## C<sub>8</sub>H<sub>8</sub>N<sub>2</sub>O<sub>4</sub>S<sub>2</sub> in P2<sub>1</sub>/c
r²SCAN+rVV10 results
CB effective mass m<sub>e</sub>* at 17° from the a* direction: 1.0 m_0
electron effective mass m<sub>e</sub>* at 17° from c: 3.2 m_0
effective electron mass in the b direction: 9.8 m_0